Calculated properties

C13H14N2O2 in P-1
functional: r2SCAN+rVV10
distance to the next valence band: 0.07 eV